Calculated properties

Formula & Space group & Theory & Remark & Formation energy [eV atom⁻¹] \\
\hline
Ga2 In1 N6 Sc3 & P3m1, trigonal & optB88-vdW & doubtful: it includes the strain energy of another functional's geometry & -1.3 \\
Co2 Pd2 Pt1 Si5 & P4mm, tetragonal & LDA & doubtful: it includes the strain energy of another functional's geometry & -0.4 \\